Simulation summary

CdCo3Ge2 (P6/mmm); HSE03; calculated E_gap: 0.00 eV
SrNi2Sb2 (P-3m1, #164); PBEsol+DMFT; largest long-lived d-shell local moment in the paramagnetic state: 0.060 μB; largest instantaneous d-shell moment m_inst: 0.979 μB; mass enhancement m*/m: 1.254